First-principles data

Zn2SnSiAs4 in I-4, no. 82, inner-shell 2p3/2 electrons of Si atoms; HSE06; VBM-referenced binding energy (BE): 99.93 eV
tetradymite-type Sb2Te2Se in R-3m, Te 3d5/2 core level; HSE06; VBM-referenced binding energy (BE): 569.53 eV
BaCa2MgSi2O8 in P-3, no. 147, inner-shell 3d electrons of Ba atoms, reference: barium, in space group 229; r2SCAN; VBM-referenced binding energy (BE): 777.77 eV; chemical shift of the core level: -2.73 eV; initial-state CLS: -4.94 eV; final-state contribution to the core-level shift: 2.21 eV
CuAu-ordered Ga2SbAs, inner-shell 3d5/2 electrons of Sb atoms; HSE06; VBM-referenced binding energy (BE): 524.85 eV
2H-barium nickelate, inner-shell 1s electrons of O atoms; HSE06; VBM-referenced binding energy (BE): 526.24 eV
BiInO3 (bismuth indate) in Pnma, no. 62, inner-shell 1s electrons of O atoms, reference: IrO2, in space group 136; r2SCAN; VBM-referenced binding energy (BE): 528.23 eV; chemical shift of the core level: -1.77 eV; initial-state CLS: -2.64 eV; final-state contribution to the core-level shift: 0.87 eV
Ag3AsS4 (silver thioarsenate) in Pmn2_1, no. 31, inner-shell 3d electrons of As atoms, reference: arsenic, in space group 166; r2SCAN; VBM-referenced binding energy (BE): 42.72 eV; chemical shift of the core level: 1.02 eV; initial-state CLS: 0.67 eV; final-state contribution to the core-level shift: 0.35 eV
calcite-type ferric borate, inner-shell 1s electrons of O atoms, reference: IrO2, in space group 136; r2SCAN; VBM-referenced binding energy (BE): 528.96 eV; chemical shift of the core level: -1.04 eV; initial-state CLS: -2.71 eV; final-state contribution to the core-level shift: 1.67 eV
ε-indium monoselenide, inner-shell 3d5/2 electrons of Se atoms; HSE06; VBM-referenced binding energy (BE): 53.10 eV
Sr2Ti6O13 in C2/m, O 1s core level; r2SCAN+U; VBM-referenced binding energy (BE): 530.37 eV
Ga2TeS4 in I4/m, no. 87, inner-shell 2p electrons of Ga atoms, reference: gallium, in space group 64; r2SCAN; VBM-referenced binding energy (BE): 1116.88 eV; chemical shift of the core level: 0.48 eV; initial-state CLS: -0.48 eV; final-state contribution to the core-level shift: 0.96 eV
TaO(PO4) (tantalum oxyphosphate) in Pnma, no. 62, inner-shell 1s electrons of O atoms; HSE06; VBM-referenced binding energy (BE): 527.74 eV